Task: estimate the GGA-PBEsol result for NiAs-type CoS [P63/mmc].
Answer: lowest ω_opt(Γ) (< 0 if imaginary) 92.51 cm^-1

Task: estimate the PBE+D3(BJ) result for hexagonal WMoS2Se2 [P-6m2] ((0001)-plane biaxial strain: +1%) (remark: doubtful).
Answer: average ε∞ 13.42

Q: What does revTPSS give for orthorhombic In2Al3P2As3 [Imm2]?
A: The E_f is -0.35 eV/atom.

Q: What does HSE06@PBE give for delafossite LuAgO2?
A: The calculated Eg (direct) is 4.489 eV.

Q: What does revTPSS give for rhombohedral Ge3Si [R3m] (under +2.4% shear between [0001] and [11-20])?
A: The calculated Eg (direct) is 0.356 eV.

Q: What does GGA-PBE give for monoclinic SnSi3C2Ge2 [Cm] ((010)-plane biaxial strain: +1%)?
A: The first-shell Ge bond distance (max.) is 3.048 Å and the lattice strain perpendicular to the (010) planes is -0.298 %.

Task: estimate the PET-MAD-S 1.6 (machine-learned potential) result for trigonal ZnSiCl6 [P3].
Answer: E_f -1.13 eV/atom

Q: What does GGA-PBEsol give for CsCl-type ErZn (remark: not the ground state)?
A: The DOS within ~0.2 eV of EF is 2.349 states/eV per atom, the average Fermi velocity is 1.238 10⁵ m/s, the spin polarisation of the electronic states near the Fermi level is -74.92 %, the GH is 34.31 GPa, the VRH Young's modulus is 85.26 GPa and the stiffness matrix element C11 is 81.18 GPa.

Task: estimate the GGA-PBEsol result for hcp Ag [P63/mmc].
Answer: lowest ω_opt(Γ) (< 0 if imaginary) 71.32 cm^-1

Task: estimate the r²SCAN result for Mo2NiCo [P3m1].
Answer: DOS within ~0.2 eV of EF 0.918 states/eV per atom, average Fermi velocity 3.484 10⁵ m/s, spin polarisation of the electronic states near the Fermi level -13.77 % and max. atomic spin moment ms 1.583 μB

Q: What does mBJ give for FePb2TaO6 [C2/m]?
A: The magnetization M is 0.50 μ_B/atom.

As measured, Ge (P43212) has a bulk modulus of 76 GPa (Ge-III, st12, pressure derivative fixed at 5, compression).
Task: estimate the PET-MAD-S 1.6 (machine-learned potential) result for ST12 Ge.
Answer: bulk modulus B 56 GPa